Within LDA, the (010) surface of NaSnF2Br (P21/m) (8.1 Å film) is found to have a CBM depth below vacuum of 2.63 eV. A Zn substitutional on Pt (Zn_Pt) in Al3Pt2 (P-3m1) (1 of 18 replaced) was studied in r2SCAN, where its substitutional energy equals 2.54 eV. Within r2SCAN, Pb3Ir4Ge (Pmm2) is found to have an average volume per atom of 19.9 Å3/atom. Within r2SCAN+SOC, a Lu substitutional on Sc (Lu_Sc) in Au2RhSc (P4/mmm) (1 of 8 replaced) (remark: doubtful: it includes the strain energy of another functional's geometry) is found to have a substitutional energy of -0.06 eV. Within PET-OMat-S (machine-learned potential), a Hg substitutional on Ga (Hg_Ga) in Ga2Ti6N (P4/mmm) (1 of 8 replaced) is found to have a substitutional energy of 0.75 eV. A Pb substitutional on Al (Pb_Al) in AlK3O3 (C2/m) (1 of 4 replaced) was studied in r2SCAN, where its total spin moment per cell equals 1 μB and its largest on-site spin moment equals 0.238 μB. A neutral K vacancy (site 1 of 2) in K3TiNb2O9 (P-3m1) (30-atom cell) was studied in MS1, where its density of states N(E) averaged over approximately EF ± 0.4 eV equals 0.451 states/eV per atom. Within PBEsol, a (010) film of Co2Ge3 (about 10 Å thick) is found to have a WF of 4.53 eV. A neutral Cd vacancy (site 2 of 3) in MgCd3Se4 (P3m1) (32-atom cell) was studied in LAK (remark: doubtful: the moment doesn't fit the electron count, so bands are partly filled on this k-mesh), where its total spin moment per cell equals 1.831 μB and its largest on-site spin moment equals 0.364 μB. Ba4SeTe3 (Cmmm) was studied in PBEsol (remark: doubtful), where its me* equals 0.36 m_0. LaCo (P21/m) was studied in vdW-DF-C09, where its average volume per atom equals 20.9 Å3/atom. A neutral vacant N site (Va_N) (site 2 of 3) in TiHf5N5 (C2/m) (33-atom simulation cell, with respect to the elemental phases) was studied in r2SCAN (remark: doubtful), where its E_f equals 3.58 eV.